{"compound": "VAg2F7", "space_group": "#15", "method": "r2SCAN meta-GGA", "formation energy [eV/atom]": -2.22}
{"compound": "NpBaCsO4", "space_group": "#107", "method": "r2SCAN+U", "formation energy [eV/atom]": -2.96}
{"compound": "Ir3Ba2", "space_group": "#64", "method": "r2SCAN meta-GGA", "formation energy [eV/atom]": -0.25}
{"compound": "Al2RaAs2O7", "space_group": "#155", "method": "r2SCAN meta-GGA", "formation energy [eV/atom]": -2.53}
{"compound": "Sn2Sr3Ra", "space_group": "#26", "method": "r2SCAN meta-GGA", "formation energy [eV/atom]": -0.73}
{"compound": "PdIrMg2", "space_group": "#225", "method": "r2SCAN meta-GGA", "formation energy [eV/atom]": -0.52}
{"compound": "AlCu6Sc2", "space_group": "#164", "method": "r2SCAN meta-GGA", "formation energy [eV/atom]": -0.23}
{"compound": "Fe3Y4B6", "space_group": "#12", "method": "r2SCAN meta-GGA", "formation energy [eV/atom]": -0.37}
{"compound": "C7H14BrNO", "space_group": "#2", "method": "r2SCAN+rVV10", "formation energy [eV/atom]": -0.21}
{"compound": "Pu2ScTl3Se6", "space_group": "#12", "method": "r2SCAN+rVV10", "formation energy [eV/atom]": -1.41}
{"compound": "RhCoLaGe2", "space_group": "#119", "method": "r2SCAN meta-GGA", "formation energy [eV/atom]": -0.74}
{"compound": "Pd2CoS4", "space_group": "#74", "method": "r2SCAN meta-GGA", "formation energy [eV/atom]": -0.40}